Calculated properties

gas-phase protolysis Ru(C2H5)Cp(CO)2 + CH3SH → Ru(CH3S)Cp(CO)2 + C2H6 by ωB97X-D3(BJ) => d(Ru-C) for the reacting bond of reactant 1 2.13 angstrom, Ru-C Mayer BO (reacting bond, reactant 1) 0.91, Hirshfeld charge q_Ru in reactant 1 0.33 e, length of the hydrogen–sulfur bond that reacts in the second reactant 1.34 angstrom, Mayer bond index for the H-S bond that reacts in the second reactant 0.98
transition state of the gas-phase reaction Ru(C2H5)Cp(CO)2 + C6H5OH → Ru(OC6H5)Cp(CO)2 + C2H6, singlet path, step 1 of 2; second reactant: a molecular model of a phenolic hydroxyl; surface modeled: an oxidised carbon mask, or a resist by ωB97X-D3(BJ) => d(Ru–C) for the bond broken by the reaction 2.37 angstrom, Mayer bond index of the Ru-C bond that the reaction cleaves 0.52, d(H–O) for the bond broken by the reaction 1.50 angstrom, Mayer bond index of the H-O bond that the reaction cleaves 0.26, d(Ru–O) for the bond formed by the reaction 3.04 angstrom, MBO(Ru–O) for the bond formed during the reaction 0.06
gas-phase protolysis Ru(CH3)Cp(CO)2 + HI → Ru(CH3)I(CO)2 + CpH by ωB97X-D3(BJ) => d(Ru-C) for the reacting bond of reactant 1 2.25 angstrom, Ru-C Mayer BO (reacting bond, reactant 1) 1.84, Hirshfeld charge q_Ru in reactant 1 0.33 e, length of the hydrogen–iodine bond that reacts in the second reactant 1.61 angstrom, Mayer bond index for the H-I bond that reacts in the second reactant 0.99
reactant complex of the gas-phase reaction Ru(cyclo[CHCHCHCHN])(EtCp) + C6H5OH → Ru(OC6H5)(cyclo[CHCHCHCHN]) + EtCpH, singlet; second reactant: a molecular model of a phenolic hydroxyl; surface modeled: an oxidised carbon mask, or a resist; EtCpH: 1-ethylcyclopentadiene by ωB97X-D3(BJ) => d(Ru–C) for the bond broken by the reaction 2.15 angstrom, Mayer bond index of the Ru-C bond that the reaction cleaves 2.54, d(H–O) for the bond broken by the reaction 0.99 angstrom, Mayer bond index of the H-O bond that the reaction cleaves 0.95, d(Ru–O) for the bond formed by the reaction 4.30 angstrom, MBO(Ru–O) for the bond formed during the reaction 0.00
gas-phase reaction Ru(cyclo[CHCHCHCHN])(EtCp) + SiH(OSiH3)3 → RuH(cyclo[CHCHCHCHN]) + Si(OSiH3)3(cyclo[C(CH2CH3)CHCHCHCH]), second reactant: a molecular model of a hydride; surface modeled: silica by ωB97X-D3(BJ) => d(Ru-C) for the reacting bond of reactant 1 2.16 angstrom, Ru-C Mayer BO (reacting bond, reactant 1) 2.51, Hirshfeld charge q_Ru in reactant 1 0.31 e, length of the silicon–hydrogen bond that reacts in the second reactant 1.47 angstrom, Mayer bond index for the Si-H bond that reacts in the second reactant 0.97, Hirshfeld charge q(Si) at the reaction centre of the second reactant 0.56 e